First-principles data

YPd3Zn9 (C2/m) by r2SCAN meta-GGA => nearest-neighbour spacing d(Zn–Zn) 2.54 angstrom, minimum Pd–Zn interatomic distance 2.57 angstrom, minimum Y–Zn interatomic distance 3.06 angstrom